DFT-r2SCAN run on VRhPdAu (space group P4mm, no. 99) finished: minimum V–Rh interatomic distance = 2.53 angstrom, minimum V–Pd interatomic distance = 2.70 angstrom, minimum Au–Au interatomic distance = 2.79 angstrom
r2SCAN+rVV10 run on C13H14AgClN2O4S2 (space group P-1) finished: conduction-band effective mass = 3.50 m₀
DFT-r2SCAN run on infinite-layer SrCuO2 (space group P4/mmm) finished: valence-band separation Ev1 − Ev2 within the VBM spin channel = 0.98 eV
DFT-r2SCAN run on Ca2MgAl (space group P4/mmm, no. 123) finished: average Bader volume per Ca atom = 16.6 Å³, average Bader volume per Mg atom = 38.0 Å³, average Bader volume per Al atom = 41.8 Å³